{"compound": "non-crystalline SiO₂ (OH coverage 4.1 nm⁻²) carrying the adduct of O-H* + Ru(cymene)(chd) → O-Ru(cymene)(chd·H)*", "system": "reaction Ru(cymene)(chd·H)* + H2 → RuH(cymene)(chd·H)* + H* (with that H on an atom that held the fragment), supercell area 1.45 nm², p_gas = 10 Pa", "method": "transition-state theory on r2SCAN+rVV10", "remark": "not checked against measurements; a lower path may exist; a product has no bond to the surface, and might desorb; one patch of a glass that a learned potential made; other bonds change too; the precursor's own reaction is doubtful; the slab has a lower form", "log10 kr (reverse reaction, kr in s⁻¹) at 250 °C": -1.4}